{"formula": "parkerite-type Ni3Bi2Se2", "case": "crystal structure from r²SCAN, lattice constants ordered c < b < a", "xc": "HSE06 + Boltzmann transport with a constant relaxation time", "remark": "the same calculation in r2SCAN missed its lab check on Hall coefficients for a constant mean free path", "orientationally averaged weak-field ordinary Hall coefficient at 295 K [×10⁻¹⁰ m³/C]": 3.39}
{"formula": "α-aluminium oxide", "sg": "R-3c, No. 167", "case": "complex formed by a C-on-Al substitution and a N-on-O substitution (C_Al–N_O), defect charge -1, electron spin 1/2, point symmetry ~C1", "xc": "HSE06", "remark": "this charge is never the stable one", "total spin-up minus spin-down population of the Al atoms [electrons]": 0.08, "total spin-up minus spin-down population of the C atoms [electrons]": 0.64, "total spin-up minus spin-down population of the N atoms [electrons]": 0.10, "total spin-up minus spin-down population of the O atoms [electrons]": 0.18}
{"formula": "the aqueous cleavage of the Si-O bond of Si(OSiH3)2(CH3)-OSiH3 (a cluster model of a low-k organosilicate) by F⁻ with NH4⁺", "case": "3 further explicit waters, etchant at 1 mol/L, its parts already together, associative path", "xc": "ωB97M-V/C-PCM//B3LYP-D4", "remark": "this method missed its lab check", "Gibbs free energy of association of the separated reactants into the reactant complex at 25 °C [kJ/mol]": 42.4, "free energy of the Si–F bond-forming transition state TS1 relative to the isolated reactants at 25 °C [kJ/mol]": 57.4, "ΔG of the adduct intermediate with respect to the separate reactants at 25 °C [kJ/mol]": 51.2, "Gibbs free energy of TS2 (Si–O bond cleavage) relative to the separated reactants at 25 °C [kJ/mol]": 81.8, "ΔG(separated reactants → product complex) at 25 °C [kJ/mol]": 64.5}
{"formula": "the reactant complex of the gas-phase reaction Al(CH3CH(CH3)O)(CH3)2 + Si(OH)(NH2)3 → Al(OSi(NH2)3)(CH3)2 + CH3CH(CH3)OH", "case": "singlet; second reactant: a molecular model of a silanol on nitride; surface modeled: silicon nitride", "xc": "PW6B95-D3(BJ)//ωB97X-D3(BJ)", "remark": "not checked against measurements", "298 K enthalpy referenced to the isolated reactants [kJ/mol]": -126.4}
{"formula": "In-Ga-Zn oxide (amorphous, 4:2:3 metal atomic ratio)", "case": "12 O atoms (those within 4 Å of the defect) at interstitial H (charge -1; as H on metal; nearest metals In at 2.0 Å, In at 2.0 Å, In at 2.3 Å, Zn at 3.0 Å and Zn at 3.0 Å)", "xc": "r2SCAN", "remark": "not checked against measurements; a learned potential made the glass; usually not the lowest form at this charge; includes a lasting rearrangement of the glass; without the cell's charged background, about 0.2 eV higher per unit of positive charge", "mean initial-state chemical shift in O 1s binding energy with respect to the same sites in the defect-free host [eV]": -0.16}
{"formula": "gas-phase dissociative ionization e⁻ + HNEtMe → CH3NHCHCH3⁺ + H + 2 e⁻", "case": "parent molecule: ethylmethylamine", "xc": "r²SCAN-D4//ωB97X-D3(BJ)", "minimum energy thermochemically required for the reaction at 0 K [eV]": 9.05}
{"formula": "vacant O site with 2 hydrogen atoms introduced, located close to where amorphous Al2O3 meets the (001) face of bixbyite In2O3", "case": "within non-crystalline Al2O3, 1.2 Å from interface no. 1", "xc": "HSE06", "remark": "one site in one model; a lower structure may be missing; the passivant doesn't stay bonded at the defect; includes a wider rearrangement of the stack; its depth differs with its charge; not checked against measurements", "reaction energy of defect passivation against H2 molecules, with EF half the band gap below the conduction band edge of bixbyite-structured In2O3 (negative for an exothermic reaction) [eV]": -3.15}
{"formula": "α-quartz silicon(IV) oxide", "case": "Te-on-O substitution (Te_O), net magnetization 1 μB (q = +1), 0 μB (q = 0)", "xc": "DD-r²SCAN", "remark": "such values missed their lab check", "Eem^vert (e⁻ capture, initial q = +1) [eV]": 5.10, "vertical defect-to-conduction-band transition energy, initial charge 0 [eV]": 7.06, "vertical photoluminescence energy for hole capture at charge 0 [eV]": 3.52, "vertical hole photoionization energy of the defect in charge state +1 [eV]": 5.49}
{"formula": "the aqueous equilibrium [WOF2(OH)(H2O)2] + HF ⇌ [WOF3(H2O)2] + H2O", "xc": "ωB97M-V/SMD//B3LYP-D4 with 12 explicit outer waters", "remark": "not checked against measurements, and ωB97M-V/SMD's mean absolute error on binding constants is 1.8 log units", "decadic logarithm of Keq at 25 °C": 2.7, "standard Gibbs free energy change for the reaction at 25 °C [kJ/mol]": -15.7}
{"formula": "amorphous Ta2O5 with 4.7 OH/nm²", "case": "reaction O-H* + Hf(NMe2)4 → O-Hf(NMe2)3* + HNMe2 (Hf(NMe2)4 = tetrakis(dimethylamido)hafnium) at a full inhibitor layer of butanethiol (bound by BuSH + OH* → C4H9S* + H2O; 3.1 per nm²), less one molecule per cell,, 10 Pa gas pressure, 1.27 nm² cell", "xc": "transition-state theory on HSE06-D3(BJ)//r²SCAN+rVV10", "remark": "not checked against measurements; an upper limit; one patch of a glass that a learned potential made; the slab has a lower form; with estimated vibrations", "base-10 logarithm of the reactive sticking coefficient, 250 °C": 0.0}
{"formula": "bare TiN(100)", "case": "MoCl5 adsorbed on a full inhibitor layer of pivalic acid (bound by tBuCOOH → C5H9O2* + ½ H2; 3.9 per nm²), less one molecule per cell,, 1.78 nm² cell", "xc": "transition-state theory on rev-vdW-DF2//r²SCAN+rVV10", "remark": "not checked against measurements; each molecule is taken to wait as the bound ion; the adsorbed precursor is ionized, so this holds only at about one per cell; with estimated vibrations", "Arrhenius activation energy Ea,des for desorption of the intact molecule, T = 400 °C [eV]": 1.15, "250 °C rate constant for desorption as the intact molecule, as log10(k/s⁻¹)": 5.7, "400 °C rate constant for desorption as the intact molecule, as log10(k/s⁻¹)": 8.2, "550 °C rate constant for desorption as the intact molecule, as log10(k/s⁻¹)": 9.8}
{"formula": "substitutional N at the O site in low-density amorphous InGaZnO4 (ρ = 5.53 g/cm³)", "case": "oxygen site, original nearest neighbors: Zn 1.98 Å, In 2.15 Å, In 2.40 Å, In 2.40 Å", "xc": "r2SCAN", "remark": "a learned potential made the glass; not checked against measurements, and a related check on crystals missed; a single hole may be bound too weakly; one site in one model", "(+/0) defect level below the bottom of the conduction band [eV]": 0.14, "(0/-) defect level below the bottom of the conduction band [eV]": 0.41, "(+/0) defect level above the top of the valence band [eV]": 1.25, "(0/-) defect level above the top of the valence band [eV]": 0.99}
{"formula": "SiH2N(CH3)2 on Co/Si-terminated CoSi(100)", "xc": "rev-vdW-DF2", "maximum Si-H bond length within the adsorbate [Å]": 1.74}
{"formula": "amorphous HfO2 with 6.7 OH per nm²", "case": "inhibitor layer of butylamine (bound by BuNH2 + OH* → C4H10N* + H2O), 1.19 nm² cell", "xc": "rev-vdW-DF2//r²SCAN+rVV10", "remark": "r2SCAN+rVV10 missed its lab check on layers' densities and losses; one patch of a glass that a learned potential made; the full layer is unfavourable at 200 °C and 100 Pa", "areal density at saturation (limit: no sites left, or further molecules bound more than 0.5 eV less strongly than the first) [molecules per nm²]": 4.2}
{"formula": "N_O defect in amorphous In2O3", "case": "site: O, original bonds: O–In 2.09 Å, O–In 2.10 Å, O–In 2.17 Å", "xc": "DD-PBE0", "remark": "a learned potential made the glass; not checked against measurements, and a related check on crystals missed; a single hole may be bound too weakly; one site in one model", "effective correlation energy U_eff [eV]": 1.38}
{"formula": "the gas-phase reaction AlH2(EtCp) → AlH + cyclo[C(CH2CH3)CHCH2CHCH]", "xc": "PBE0-D3(BJ)", "remark": "the same calculation in ωB97M-V missed its lab check on main-group barriers; the saddle lies below the separated products; a bond opens before this saddle, over an unknown barrier", "activation enthalpy ΔH‡ at 298 K, one step [kJ/mol]": 189.7, "ΔS‡ at 298 K and 1 bar for one step [J/(mol K)]": -8}
{"formula": "clean (110) facet of Mo", "case": "reaction Mo(PhEt)2 → Mo(PhEt)* + PhEt* (Mo(PhEt)2 = bis(ethylbenzene)molybdenum), slab cell with a surface area of 1.12 nm²", "xc": "RPBE//r²SCAN+rVV10", "remark": "not checked against measurements; a structure isn't fully relaxed", "adsorbed-product state energy with respect to the isolated reactants [eV]": -1.52}
{"formula": "the gas-phase dissociative ionization e⁻ + GeH3(NMe2) → GeH2(NMe2) + H⁺ + 2 e⁻", "xc": "PBE0-D3(BJ)//ωB97X-D3(BJ)", "remark": "not checked against measurements", "minimum energy thermochemically required for the reaction at 0 K [eV]": 16.83}
{"formula": "gas-phase complex formed by MoOCl4 and Si(OH)(CH3)(OSiH3)2 before they react to give MoO(OSi(CH3)(OSiH3)2)Cl3 with loss of HCl", "case": "singlet; second reactant: a molecular model of a silanol beside a methyl; surface modeled: a low-k organosilicate", "xc": "ωB97X-D3(BJ)", "S − ΣS(free reactants) at 298 K, 1 bar [J/(mol K)]": -190.4, "net charge of the first reactant fragment from Hirshfeld population analysis [e]": -0.05}
{"formula": "reaction Al(hfac)(CH3)* → Al(hfac)* + CH3* on Ru(0001)", "case": "hfac: hexafluoroacetylacetonate", "xc": "r²SCAN+rVV10//rev-vdW-DF2", "remark": "the same calculation in rev-vdW-DF2 missed its lab check", "forward activation barrier from the adsorbed reactant [eV]": 0.85}
{"formula": "strontium- and tin-codoped wurtzite AlN, with 4.17% and 4.17% of cation sites occupied, respectively", "case": "0 GPa, Al44Sr2Sn2N48 quasirandom supercell, single configuration", "xc": "HSE06", "remark": "this method missed its lab check", "computed electronic band gap (counting any defect levels) [eV]": 4.16}
{"formula": "(CH3)3CNH2 adsorbed on Si-terminated tetragonal MoSi2(112)", "xc": "r²SCAN+rVV10//rev-vdW-DF2", "remark": "the same calculation in rev-vdW-DF2 missed its lab check", "adsorption energy (negative values indicate binding) [eV]": -1.51, "reaction energy to form it from the gases CH4, NH3 and H2 [eV]": 1.42}
{"formula": "amorphous indium-gallium oxide (1:5 In:Ga)", "case": "O atom (bonded to 1 In and 3 Ga at 1.91 to 2.37 Å), pristine structure from quench run 1", "xc": "r²SCAN with semicore states", "remark": "such values missed their lab check; a learned potential made the glass", "¹⁷O quadrupolar coupling constant C_Q [MHz]": -1.57}
{"formula": "CH3CH(CH2)CH3 detachment step on Al–Ir-terminated IrAl(110) (Al(CH3CH(CH2)CH3)2(acac)* → Al(CH3CH(CH2)CH3)(acac)* + CH3CH(CH2)CH3*)", "case": "acac: acetylacetonate", "xc": "harmonic transition-state theory on r²SCAN+rVV10//rev-vdW-DF2", "remark": "the same calculation in rev-vdW-DF2 missed its lab check on barriers; DFT didn't follow the whole path", "log₁₀ of the forward rate constant kf (s⁻¹) at 200 °C": 8.7, "log₁₀ of the forward rate constant kf (s⁻¹) at 300 °C": 9.2, "log₁₀ of the forward rate constant kf (s⁻¹) at 400 °C": 9.6, "lg(k_rev/s⁻¹) at 300 °C, site-normalised, unit coverages": -0.8, "common logarithm of the reaction probability per molecule striking the surface from the gas at 300 °C": 0.0}